Computed values

Compound & Symmetry & System & Method & Remark & Work function Φ [eV] & measured \\
\hline
(331)-oriented copper surface & Fm$\bar{3}$m, No. 225 & unreconstructed (111) vicinal & DFT (PBEsol) & not checked against measurements & 4.5 & Cu (Fm-3m): work function 4.65 eV (clean metal electrode) \\